With r2SCAN+D3(BJ)-ATM, we obtain for Zn substituting for Nb (12-fold site) in Nb5Te4 (I4/m) (1 in 25) a ΔE$_{sub}$ of 0.87 eV. With r²SCAN, we obtain for neutral $\mathrm{Vac_{Sr}}$ in ordered Sr$_{0.25}$Ca$_{0.75}$Pd (P4/mmm) (32-atom cell, from the pure elements) an energy of formation of 2.52 eV.